Simulation summary

Calculations on a (110)-oriented surface of zinc-blende AlSb (4.4-Å-thick slab) with r2SCAN yield a mean distance to the nearest neighbour of 2.614 Å, a distance between the film's outermost nuclei of 2.721 Å and a shortest distance between two atoms of 2.614 Å.

With PBEsol, we obtain for a slab model of the (0001) surface of AgMg$_{3}$ (around 12 angstroms thick, outermost silver swapped out for zinc) a mean distance to the nearest neighbour of 2.975 Å, a height between the outermost atoms of 10.01 Å and a distance from a replaced site to the nearest atom of the rest of the film of 2.938 Å.

Calculations on a (10$\bar{1}$0)-oriented surface of α-Ta$_{2}$C (5.4-Å-thick slab) with PBEsol yield a mean distance to the nearest neighbour of 2.113 Å, a distance between the film's outermost nuclei of 3.966 Å and a shortest distance between two atoms of 2.083 Å.

Calculations on a (100)-oriented surface of rutile SnO$_{2}$ (P4$_{2}$/mnm, no. 136) (7.3-Å-thick slab) with r2SCAN yield a mean distance to the nearest neighbour of 2.025 Å, a distance between the film's outermost nuclei of 6.880 Å and a shortest distance between two atoms of 2.004 Å.

With PBEsol, we obtain for a (100)-oriented surface of Fe$_{3}$Ni$_{2}$ (C2/m, no. 12) (11.3-Å-thick slab) a mean distance to the nearest neighbour of 2.359 Å, a distance between the film's outermost nuclei of 9.786 Å and a shortest distance between two atoms of 2.309 Å.

Calculations on a (010)-oriented surface of In$_{2}$Al$_{3}$PAs$_{4}$ (Imm2, no. 44) (6.2-Å-thick slab) with PBEsol yield a mean distance to the nearest neighbour of 2.479 Å, a distance between the film's outermost nuclei of 4.744 Å and a shortest distance between two atoms of 2.381 Å.

Calculations on a slab model of the (010) surface of Pd$_{3}$P (around 7 angstroms thick, outermost palladium swapped out for gold) with PBEsol yield a mean distance to the nearest neighbour of 2.317 Å, a height between the outermost atoms of 6.196 Å and a distance from a replaced site to the nearest atom of the rest of the film of 2.371 Å.

Calculations on a (11$\bar{2}$0)-oriented surface of WMoN$_{2}$ (P3m1, no. 156) (5.6-Å-thick slab) with LDA yield a mean distance to the nearest neighbour of 2.052 Å, a distance between the film's outermost nuclei of 4.027 Å and a shortest distance between two atoms of 2.028 Å.

With PBEsol, we obtain for the (100) surface of Mg2SnSiN4 (I-4) (9.4 Å film) a mean distance to the nearest neighbour of 1.865 Å, a distance between the film's outermost nuclei of 8.605 Å and a shortest distance between two atoms of 1.728 Å.

Calculations on a (001)-oriented surface of GeSiO$_{4}$ (P2$_{1}$, no. 4) (14.3-Å-thick slab) with PBE yield a mean distance to the nearest neighbour of 1.667 Å, a distance between the film's outermost nuclei of 13.94 Å and a shortest distance between two atoms of 1.634 Å.

With PBEsol, we obtain for a (100)-oriented surface of ZrTiO$_{4}$ (I$\bar{4}$m2, no. 119) (5.8-Å-thick slab) a mean distance to the nearest neighbour of 1.895 Å, a distance between the film's outermost nuclei of 4.851 Å and a shortest distance between two atoms of 1.749 Å.

Calculations on a (010)-oriented surface of Li$_{2}$CoTiO$_{4}$ (C2/m, no. 12) (5.9-Å-thick slab) with PBE yield a mean distance to the nearest neighbour of 1.903 Å, a distance between the film's outermost nuclei of 4.571 Å and a shortest distance between two atoms of 1.813 Å.

With PBEsol, we obtain for a (10$\bar{1}$0)-oriented surface of YLiSi (P$\bar{6}$2m, no. 189) (6.0-Å-thick slab) a mean distance to the nearest neighbour of 2.704 Å, a distance between the film's outermost nuclei of 4.849 Å and a shortest distance between two atoms of 2.586 Å.

With PBEsol, we obtain for the (100) surface of cubic GeTe (Fm-3m) (6.0 Å film) (remark: doubtful: the cells may differ in a second way, such as a distortion that only some of them made, so their differences needn't come from the stated change) a mean distance to the nearest neighbour of 2.703 Å, a distance between the film's outermost nuclei of 3.063 Å and a shortest distance between two atoms of 2.703 Å.

With PBE, we obtain for the (001) surface of rock-salt LaP (Fm-3m) (18.1 Å film) a mean distance to the nearest neighbour of 2.975 Å, a distance between the film's outermost nuclei of 15.02 Å and a shortest distance between two atoms of 2.927 Å.

With PBEsol, we obtain for the (110) surface of GaAlN2 (P4/mmm) (6.2 Å film) a mean distance to the nearest neighbour of 2.040 Å, a distance between the film's outermost nuclei of 4.277 Å and a shortest distance between two atoms of 1.977 Å.

Calculations on a (010)-oriented surface of In$_{2}$AlN$_{3}$ (Imm2, no. 44) (5.1-Å-thick slab) with PBEsol yield a mean distance to the nearest neighbour of 1.965 Å, a distance between the film's outermost nuclei of 3.231 Å and a shortest distance between two atoms of 1.913 Å.

With PBEsol, we obtain for a (001)-oriented surface of Ni$_{3}$Al$_{4}$ (C2/m, no. 12) (4.5-Å-thick slab) a mean distance to the nearest neighbour of 2.375 Å, a distance between the film's outermost nuclei of 2.861 Å and a shortest distance between two atoms of 2.367 Å.

Calculations on a (11$\bar{2}$0)-oriented surface of AgInSe$_{2}$ (P3m1, no. 156) (4.3-Å-thick slab) with PBEsol yield a mean distance to the nearest neighbour of 2.518 Å, a distance between the film's outermost nuclei of 3.130 Å and a shortest distance between two atoms of 2.506 Å.

Calculations on a (110)-oriented surface of MoNiSi (F$\bar{4}$3m, no. 216) (4.0-Å-thick slab) with PBE yield a mean distance to the nearest neighbour of 2.350 Å, a distance between the film's outermost nuclei of 2.140 Å and a shortest distance between two atoms of 2.324 Å.

With PBE+D3(BJ), we obtain for a 2D slab of HfZrSe$_{2}$Te$_{2}$ (C2/m, no. 12) (1L) a mean distance to the nearest neighbour of 2.747 Å, a height between the outermost atoms of 3.772 Å, a lattice constant a of 3.759 Å and a lattice constant b of 6.627 Å.

Calculations on a 2D slab of AgCrP$_{2}$Se$_{6}$ (C2, no. 5) (1L) with rev-vdW-DF2 yield a mean distance to the nearest neighbour of 2.327 Å, a height between the outermost atoms of 3.398 Å and a lattice constant a of 6.330 Å.

Calculations on the (010) surface of W2MoCrN4 (Cm) (7.1 Å film) with PBEsol yield a mean distance to the nearest neighbour of 2.036 Å, a distance between the film's outermost nuclei of 5.546 Å and a shortest distance between two atoms of 1.926 Å.

With PBEsol, we obtain for a (001)-oriented surface of W$_{2}$C (Pbcn, no. 60) (7.8-Å-thick slab) a mean distance to the nearest neighbour of 2.076 Å, a distance between the film's outermost nuclei of 6.351 Å and a shortest distance between two atoms of 2.058 Å.

With PBEsol, we obtain for a 2D slab of SnGe$_{4}$S$_{7}$Se$_{3}$ a mean distance to the nearest neighbour of 2.441 Å, a height between the outermost atoms of 3.100 Å, a lattice constant a of 3.503 Å, a lattice constant b of 30.29 Å, a mean distance from Sn to its 6 nearest neighbours of 2.545 Å and a mean distance from Ge to its 6 nearest neighbours of 2.467 Å.

With LDA, we obtain for a (001)-oriented surface of C49 TiSi$_{2}$ (Cmcm, no. 63) (7.1-Å-thick slab) a mean distance to the nearest neighbour of 2.437 Å, a distance between the film's outermost nuclei of 5.498 Å and a shortest distance between two atoms of 2.353 Å.

With PBEsol, we obtain for a 2D slab of Sn$_{3}$Se$_{5}$S a mean distance to the nearest neighbour of 2.653 Å, a height between the outermost atoms of 3.191 Å, a lattice constant a of 6.542 Å, a mean distance from Se to its 3 nearest neighbours of 2.706 Å and a mean distance from S to its 3 nearest neighbours of 2.592 Å.

With PBEsol, we obtain for the (100) surface of Ni4GeSi (Pmn21) (7.5 Å film) a mean distance to the nearest neighbour of 2.338 Å, a distance between the film's outermost nuclei of 6.192 Å and a shortest distance between two atoms of 2.274 Å.

Calculations on a (10$\bar{1}$0)-oriented surface of MgZnO$_{2}$ (R$\bar{3}$m, no. 166) (5.2-Å-thick slab) with r2SCAN yield a mean distance to the nearest neighbour of 1.915 Å, a distance between the film's outermost nuclei of 6.267 Å and a shortest distance between two atoms of 1.759 Å.

Calculations on the (11-20) surface of HgSnCO (R3m) (7.2 Å film) with PBE yield a mean distance to the nearest neighbour of 2.039 Å, a distance between the film's outermost nuclei of 6.560 Å and a shortest distance between two atoms of 1.954 Å.

Calculations on the (101) surface of Ni2TlS2 (I4/mmm) (10.7 Å film) with r2SCAN yield a mean distance to the nearest neighbour of 2.341 Å, a distance between the film's outermost nuclei of 9.931 Å and a shortest distance between two atoms of 2.095 Å.

Calculations on a (0001)-oriented surface of Mo$_{3}$TlTe$_{3}$ (P6$_{3}$/m, no. 176) (4.6-Å-thick slab) with PBE yield a mean distance to the nearest neighbour of 2.780 Å, a distance between the film's outermost nuclei of 2.486 Å and a shortest distance between two atoms of 2.590 Å.